Computed values

We ran DFT (r2SCAN) on the (100) surface of La2ZnO4 in Cmce and found that its ionization energy is 4.8 eV.

We ran DFT (r2SCAN) on the (100) facet of cubic magnesium peroxide and found that its ionization energy is 5.9 eV.

When the (0001) surface of MgZrO3 in R-3 is calculated with DFT (r2SCAN), the ionization energy is 6.1 eV.

We ran DFT (r2SCAN) on the (100) facet of zircon (ZrSiO4) and found that its ionization energy is 7.7 eV.